formula  symmetry  system  functional  remark  result
TiAl₄  I4/m  -  PBEsol+DMFT  -  largest lasting moment of a d shell in the paramagnet 0.237 μB; largest instantaneous moment of a d shell 1.679 μB; mass enhancement of the quasiparticles 1.117
ZrNiCuZn  F4̄3m  Co_Ni, 1 in 8  PBEsol+DMFT  -  largest lasting moment of a d shell in the paramagnet 0.704 μB; largest instantaneous moment of a d shell 1.538 μB
Co₄PtAl₅  P4/mmm  (110) surface, 4.0 Å film  PBEsol+DMFT  -  largest lasting moment of a d shell in the paramagnet 0.740 μB; largest instantaneous moment of a d shell 1.465 μB; mass enhancement of the quasiparticles 2.285
FeCoGa2  P4/mmm  -  PBEsol+DMFT  -  largest lasting moment of a d shell in the paramagnet 0.561 μB; largest instantaneous moment of a d shell 1.801 μB
Hf₂Rh₂In  P4/mbm  (100) surface, 7.5 Å film  PBEsol+DMFT  -  largest lasting moment of a d shell in the paramagnet 0.051 μB; largest instantaneous moment of a d shell 1.228 μB; mass enhancement of the quasiparticles 1.031
zinc-blende SiC  -  substitutional vanadium impurity at the Si site, 12.5% V  PBEsol+DMFT  -  largest lasting moment of a d shell in the paramagnet 0.921 μB; largest instantaneous moment of a d shell 1.836 μB
PdNi4  I4/m  (110) surface, 4.0 Å film  PBEsol+DMFT  -  largest lasting moment of a d shell in the paramagnet 0.857 μB; largest instantaneous moment of a d shell 1.038 μB; mass enhancement of the quasiparticles 7.276
Co₂Pt₂Ni₃  Cm  -  PBEsol+DMFT  -  largest lasting moment of a d shell in the paramagnet 1.418 μB; largest instantaneous moment of a d shell 1.833 μB; mass enhancement of the quasiparticles 3.046
HfFe₄Ge₂  P4₂/mnm  -  PBEsol+DMFT  -  largest lasting moment of a d shell in the paramagnet 1.240 μB; largest instantaneous moment of a d shell 2.108 μB; mass enhancement of the quasiparticles 2.889
Ni3Cu5  Cmmm  -  PBEsol+DMFT  -  largest lasting moment of a d shell in the paramagnet 0.248 μB; largest instantaneous moment of a d shell 0.990 μB; mass enhancement of the quasiparticles 1.700
Ta₂Mo₃Fe  R3̄m  -  PBEsol+DMFT  -  largest lasting moment of a d shell in the paramagnet 1.055 μB; largest instantaneous moment of a d shell 2.042 μB; mass enhancement of the quasiparticles 1.510
Na₃MoCl₆  P3̄1c  -  PBEsol+DMFT  -  largest lasting moment of a d shell in the paramagnet 2.845 μB; largest instantaneous moment of a d shell 3.025 μB
MnIr₃Al₂  P3̄m1  Ge_Al, 1 in 12  PBEsol+DMFT  -  largest lasting moment of a d shell in the paramagnet 3.767 μB; largest instantaneous moment of a d shell 3.897 μB
La₂FeSnO₆  R3̄  -  PBEsol+DMFT  not the ground state  largest lasting moment of a d shell in the paramagnet 3.826 μB; largest instantaneous moment of a d shell 3.853 μB
ZrCoNiZn  I4̄m2  -  PBEsol+DMFT  -  largest lasting moment of a d shell in the paramagnet 0.355 μB; largest instantaneous moment of a d shell 1.434 μB; mass enhancement of the quasiparticles 1.445
W₅Mo₂C₇  P6̄m2  -  PBEsol+DMFT  -  largest lasting moment of a d shell in the paramagnet 0.000 μB; largest instantaneous moment of a d shell 1.704 μB
CsCl-type TiRu  -  Nb_Ru, 25% Nb  PBEsol+DMFT  -  largest lasting moment of a d shell in the paramagnet 0.221 μB; largest instantaneous moment of a d shell 1.770 μB
Y2CoAl4Ge2  I4/mmm  (001) surface, 9.7 Å film  PBEsol+DMFT  -  largest lasting moment of a d shell in the paramagnet 0.046 μB; largest instantaneous moment of a d shell 1.312 μB; mass enhancement of the quasiparticles 1.038
CsRu₂As₂  I4/mmm  (101) surface, 3.9 Å film  PBEsol+DMFT  -  largest lasting moment of a d shell in the paramagnet 0.398 μB; largest instantaneous moment of a d shell 1.568 μB; mass enhancement of the quasiparticles 1.408
Ta₂NbGaN  Cmc2₁  -  PBEsol+DMFT  -  largest lasting moment of a d shell in the paramagnet 0.063 μB; largest instantaneous moment of a d shell 1.698 μB; mass enhancement of the quasiparticles 1.039
CV₂  P3̄m1  -  PBEsol+DMFT  -  largest lasting moment of a d shell in the paramagnet 0.092 μB; largest instantaneous moment of a d shell 1.771 μB
Y₂MnPt₃Si₄  P4̄m2  neutral V_Pt (4-fold site), 30-atom cell  PBEsol+DMFT  -  largest lasting moment of a d shell in the paramagnet 2.659 μB; largest instantaneous moment of a d shell 3.035 μB
Rh₂Ni₃  -  (0001) surface slab, about 10 Å thick ({111} on the underlying cubic axes), with Pt for the outermost Ni  PBEsol+DMFT  -  largest lasting moment of a d shell in the paramagnet 0.203 μB; largest instantaneous moment of a d shell 1.293 μB; mass enhancement of the quasiparticles 1.252
Li2TlMnBr6  P-1  -  PBEsol+DMFT  -  largest lasting moment of a d shell in the paramagnet 4.201 μB; largest instantaneous moment of a d shell 4.286 μB